Simulation summary

Crystal; Symmetry; System; Method; Remark; Result
GaAl5Ag3Pd3La3; #1; intermediate defect pair; HISS; -; N(E) within ~0.4 eV of EF 0.501 states/eV per atom
CuScSSe; #12; -; DFT-LDA; -; me* 0.89 m0
Ir8Pt; I4/mmm; (101) surface, 13.9 Å film; DFT (r2SCAN); -; N(E) within ~0.2 eV of EF 1.115 states/eV per atom
Al2Pt2Ba; #139; (101)-oriented surface, 8.0 Å thin film; DFT (PBEsol); -; surface energy per unit area 1.1 J/m²
Sr4Ba5; #139; neutral Sr interstitial, supercell size: 27 atoms; optB88-vdW; -; N(E) within ~0.4 eV of EF 1.377 states/eV per atom
HfCuP2; #129; (100)-oriented surface, 10.6 Å thin film; WC; -; N(E) within ~0.2 eV of EF 0.345 states/eV per atom
ZnPbSeTe; #156; 2D sheet, 2 monolayers; r2SCAN+rVV10; doubtful; CBM depth below vacuum 4.8 eV
Nb6Sc4Ge5As; #8; small pair separation; DFT (PBEsol); -; "N(E) within ~0.4 eV of EF 0.543 states/eV per atom; pair binding energy (negative = bound) -0.160 eV"
Zr5Te6; #164; Lu on the Zr site (site 1 of 4), 1/15 substitution; r2SCAN+SOC; doubtful: it includes the strain energy of another functional's geometry; substitution energy E_sub -0.3 eV
Pb5Se3Te2; Immm; -; DFT (PBEsol); -; enthalpy of formation -0.5 eV/atom
As4O2SeS3; #8; -; rev-vdW-DF2; doubtful; hole effective mass mh* harmonically averaged over directions 1.040 m0
Ag4CuZn5; P4/mmm; (110) surface, 8.4 Å film; vdW-DF3-opt2; doubtful: it includes the strain energy of another functional's geometry; surface energy per unit area 1.1 J/m²